The C self-interstitial in Al2CS (I-42d) was studied in r²SCAN with HSE06 band edges (remark: further charges may be stable), where its N_unpaired (q = +2) equals 0.00 and its N_unpaired (q = +1) equals 1.